DFT results

Mg2ZrGeO6 in Pmm2 by PBEsol => enthalpy of formation -2.4 eV/atom
Hf3Zr2N5 in R-3m by LDA => enthalpy of formation -2.2 eV/atom
BaCaNb2O6 in P4/mmm by PBE (remark: doubtful: it includes the strain energy of another functional's geometry) => enthalpy of formation -2.9 eV/atom
HfSi4C5 in P3m1 by PET-OMat-S (machine-learned potential) => enthalpy of formation -0.1 eV/atom